{"compound": "C10H8N6", "space_group": "#4", "method": "LDA", "conduction-band effective mass [m₀]": 3.20}
{"compound": "ZnTe", "space_group": "#181", "system": "(10-10) plane strained biaxially by -2%", "method": "PBEsol", "conduction-band effective mass [m₀]": 0.06, "observed": "unstrained ZnTe (phase not stated): electron mass 0.122 m_e (3.5 K, cyclotron resonance)"}